Si dangling bond with two C back-bonds and one N back-bond near the nitridated SiO2/4H-SiC(11-20) interface, 0.7 Å into the 4H-SiC from interface 2 by HSE06 (remark: one site in one model; shallow levels aren't counted) → stable charge with the Fermi level at the VBM of 4H-SiC 1 e, stable charge with the Fermi level at the CBM of 4H-SiC -1 e
extra hydrogen atom in an interstitial position near the Al2O3/SiC(0001) boundary (4H polytype), 5.2 Å into the 4H-SiC from interface 1, the Si face, (0001), of 4H-SiC against Al2O3, bonded to 1 C + 1 Si at charge +1, bonded to 4 Si at charge -1 by HISS (remark: one site in one model; shallow levels aren't counted) → stable charge with the Fermi level at the VBM of 4H-SiC 1 e, stable charge with the Fermi level at the CBM of 4H-SiC -1 e